Simulation summary

pristine platinum (111) surface, one impact of a neutral 4 eV Xe atom, incident angle 45° (0° = normal), undeflected path 1.30 Å from one Pt and 0.93 Å from a second, both in the topmost layer, sample at 0 K | r2SCAN molecular dynamics (remark: one trajectory, not a mean) | kinetic energy of the atoms that stay (at the run's end, after 484 fs) 0.50 eV | gain in potential energy (at the run's end, after 484 fs) 0.87 eV | energy carried off by the damping that stands for the surrounding solid (at the run's end, after 484 fs) 0.47 eV
gas-phase ion-pair formation e⁻ + AlCpH2 → AlH2⁺ + Cp⁻ + e⁻ | PBE0-D3(BJ)//ωB97X-D3(BJ) (remark: not checked against measurements) | thermochemical threshold energy at 0 K 8.82 eV
otherwise unpassivated Si(001)-(2×1), reaction SiH2Cl* → SiHCl* + H* (decomposition of an adsorbed fragment; the group's H moves to a surface Si atom that is bonded to its site, and its Si atom bonds to a surface Si atom that is bonded to its site) at neighbouring atoms of two dimers in one row (Si-SiH2Cl and Si-Cl), slab model with a 2.36 nm² lateral cell | rev-vdW-DF2//r2SCAN+rVV10 (remark: not checked against measurements; a bare dimer is flat rather than buckled in some state; a structure isn't fully relaxed; its electronic state is in doubt) | reaction energy (to the product, at the best site found) -0.75 eV
hafnium dioxide (space group Pca21), pair made of a silicon dopant on a hafnium site and a zirconium dopant on a hafnium site (Si_Hf–Zr_Hf), charge state -2, C1 symmetry | r2SCAN meta-GGA | bond length Si-O (the shortest at the defect) 1.746 Å | net spin moment 0 μB
Al0.75Sc0.25N:Ti with compensating cation vacancies, layered hexagonal with the layers fixed flat, cation-site fractions 18.8% Ti and 6.25% vacant, 0 GPa, Al24Sc12Ti9N48 quasirandom supercell, single configuration | HSE06 on r2SCAN+rVV10 geometries (remark: not checked against measurements) | energy relative to the wurtzite phase 17.7 meV per formula unit
amorphous InGaZnO4, O atom (bonded to 2 Ga and 1 Zn; 3.82 Å from the defect) at an O vacancy (charge 0; the missing O was bonded to 2 Ga and 1 Zn; nearest metals Ga at 1.6 Å, Ga at 1.6 Å, Zn at 2.0 Å, Zn at 3.8 Å and In at 3.8 Å) | HSE06 on r2SCAN geometries (remark: such values missed their lab check; a learned potential made the glass) | quadrupole coupling C_Q of ¹⁷O 4.32 MHz
wurtzite Al0.75Sc0.25N with Hf on 6.25% of the cation sites and compensating vacancies on 2.08% of the cation sites, (0001) film at -1% biaxial strain, one quasi-random Al32Sc12Hf3N48 cell | DFT (PBEsol) (remark: not checked against measurements) | lattice constant a 3.249 Å | lattice constant c 4.965 Å
tetragonal rutile stannic oxide, scandium dopant on a tin site (Sc_Sn), charge -1, atom: O with 2 Sn at 2.02 to 2.04 Å and 1 Sc at 2.10 Å, 2.1 Å from the defect | r2SCAN ΔSCF (remark: such values missed their lab check) | core-level O 1s binding-energy shift (relative to the perfect crystal) -0.88 eV | initial-state part of the O 1s shift (relative to the perfect crystal) -0.93 eV | final-state (screening) part of the O 1s shift (relative to the perfect crystal) 0.05 eV